{"compound": "monoclinic PbZnS2(010) surface", "space_group": "Cm", "system": "3.8 Å thin film", "method": "PBE0@PBE", "remark": "doubtful: the cells may differ in a second way, such as a distortion that only some of them made, so their differences needn't come from the stated change", "electron affinity [eV]": 2.34}
{"compound": "In5GaP6", "space_group": "P31m", "system": "(10-10) surface, 12.5 Å film", "method": "PBE", "electron affinity [eV]": 4.04}
{"compound": "monoclinic Ge2NPO(010) surface", "space_group": "Cc", "system": "12.4 Å thin film", "method": "PBEsol", "surface energy [J/m2]": 0.96}
{"compound": "TiPdSi2", "space_group": "P21/m", "system": "(010) surface, 5.3 Å film", "method": "PBEsol", "work function [eV]": 4.54}